DFT results

r2SCAN+D3(BJ) gives HfSn2S4Se2 (space group Cm) (-2.4% biaxial strain in the (001) plane) a lowest optical phonon at the zone centre (negative if imaginary) of 42.29 cm⁻¹. r2SCAN+D3(BJ) gives Hf₃S₄Te₂ (space group C2/m) ((100)-plane biaxial strain: +2%, cell clamped out of plane) a density of states within about 0.2 eV of the Fermi level of 0.056 states/eV per atom, an energy relative to the unstrained cell of 5.158 meV/atom and a mean in-plane stress, positive in tension of 1.547 GPa.